Calculated properties

hexagonal CoGa2Hf6 in P-62m was studied in r²SCAN, where its modulus of rigidity equals 68 GPa and its tensile modulus equals 173 GPa. Within r²SCAN, orthorhombic O8PW2 in P212121 is found to have a modulus of rigidity of 81 GPa and a tensile modulus of 194 GPa. Ta5Mo4Fe in P4/mmm was studied in r²SCAN, where its modulus of rigidity equals 80 GPa and its tensile modulus equals 216 GPa. tetragonal Tc2Ti3Zn in P4/mmm was studied in r2SCAN+rVV10, where its modulus of rigidity equals 71 GPa and its tensile modulus equals 187 GPa.